According to HSE06, H at an interstitial site (Hᵢ) in zircon (ZrSiO₄) (spin magnetic moments of 1 and 0 μB in charge states 0 and -1, respectively, metastable in charge state 0) (remark: one charge is never the lowest (negative U); such energies were too low in their lab check) has a vertical emission energy for radiative electron capture at charge state 0 of 0.73 eV, a vertical absorption energy for exciting an electron from the defect at charge -1 to the conduction band of 5.05 eV, a vertical photoluminescence energy for hole capture at charge -1 of 1.41 eV and a vertical photoionization energy for hole emission from charge state 0 of 5.73 eV. At the r²SCAN on r²SCAN+rVV10 geometries level, an unsupported 6-cation-layer Hf₀.₅Zr₀.₅O₂ (110) slab cleaved from the tetragonal P42/nmc phase ((hkl) relative to a 3.6 Å × 3.6 Å × 5.2 Å cell, planes alternately Hf and Zr, 3 O → 2 N, 1 times per face per 26 Å² cell) (remark: not checked against measurements; it may have no barrier to the lower form; only metastable) shows a surface energy (mean of both faces, relative to the crystal and free NH3 and H2O at 0 K) of 5.1 J m-2, an energy with respect to the bulk monoclinic (P21/c) phase and isolated NH₃ and H₂O molecules at 0 K of 1497.9 meV per cation and a size of the vacuum-level shift from one face to the other of 1.65 eV. At the r²SCAN on HSE06 geometries level, interstitial Ti in diamond-cubic Ge (Fd-3m) (at the measured lattice, charge +2, spin 1, about C3v symmetry, nucleus: Ge with 4 Ge at 2.44 to 2.52 Å and 1 Ti at 2.92 Å, 2.92 Å from the atom with the most spin, mean of 3 alike) (remark: a mean over unlike nuclei or directions) shows a site spin magnetisation (Voronoi-cell integration) of 0.080 electrons. According to RPBE, a single Co adatom on Cu(100) with Sb in a quarter of its top layer (remark: not checked against measurements; the adatom is metastable, as it's lower once it enters or rearranges the surface; it may sink or react before it hops; the added element's arrangement is assumed) has an activation barrier for atomic exchange between the adatom and the surface layer of 0.112 eV. According to HSE06-D3//r²SCAN+rVV10, aniline adsorbed on GaAs(110), with one OH on each top Ga and one H on each top As (undissociated, 0.74 molecules/nm²) (remark: not checked against measurements; the clean slab may have lower forms; a bond of the surface opens) has an adsorption energy, negative when adsorption is favourable of -0.87 eV. According to ωB97M-V//ωB97X-D3(BJ), the gas-phase silylation WH2Cp2 + SiHCl3 → WH(SiCl3)Cp2 + H2 has an Eckart tunneling correction factor for the highest transition state at 100 °C of 1.2, an Eckart tunneling correction factor for the highest transition state at 200 °C of 1.1, an Eckart tunneling correction factor for the highest transition state at 300 °C of 1.1 and an Eckart tunneling correction factor for the highest transition state at 400 °C of 1. At the r2SCAN level, F diffusion along the Cu(111)/N-terminated WC-type TaN(0001) coincidence interface (near-coincidence 4:3 cell, rotated through 30°, TaN layer under -0.6% and -0.6% in-plane strain) (remark: this method missed its lab check; an idealized interface; some host atoms leave their sites in the lowest form) shows a relative energy of interstitial F, referenced to the most stable F state there of 1.39 eV. At the LC-ωPBE-D3(BJ)/SMD//B3LYP-D4 level, the aqueous cleavage of the Si-N bond of Si(NHSiH3)2(NH2)-NH2 (a cluster model of silicon nitride) by H3PO4 with H3O⁺ (3 further explicit waters, etchant at 1 mol/L, its parts already together, associative path) (remark: this method missed its lab check; the change with temperature is unreliable; ωB97M-V's Si-N barriers are far below those from measured etch rates) shows a log₁₀(k_TST/s⁻¹) per bond (80 °C, [preassociated etchant] = 1 M) of 8.4 and a log₁₀(k_TST/s⁻¹) per bond (160 °C, [preassociated etchant] = 1 M) of 9.5.